DFT results

tetragonal BaMn₂P₂ (space group I4/mmm, #139); r2SCANh; calculated minimum vertical gap between the valence and conduction bands 1.33 eV
vacancy-ordered double perovskite Cs₂TeI₆, after r2SCAN+rVV10 structural relaxation; QSGW; calculated minimum vertical gap between the valence and conduction bands 3.18 eV
Cd2SiO4 (space group Fddd); LAK; calculated minimum vertical gap between the valence and conduction bands 2.30 eV
orthorhombic Cs₂CdGe₃S₈ (space group P2₁2₁2₁, #19); revTPSS; calculated minimum vertical gap between the valence and conduction bands 2.64 eV; vs experiment: band gap 3.38 eV (orthorhombic)
orthorhombic Ba₃Er₂P₄S₁₆ (space group Pbcn, #60); PBE (remark: 4f levels left out); calculated minimum vertical gap between the valence and conduction bands 2.40 eV
monoclinic K₃Ta₂AsSe₁₁ (space group Cc, #9); B3LYP (remark: it relaxed far from the starting structure); calculated minimum vertical gap between the valence and conduction bands 2.53 eV
Tl2O (space group R-3m); BEEF-vdW; calculated minimum vertical gap between the valence and conduction bands 0.73 eV
orthorhombic FeTe₂, at the r²SCAN equilibrium geometry; HISS; calculated minimum vertical gap between the valence and conduction bands 1.80 eV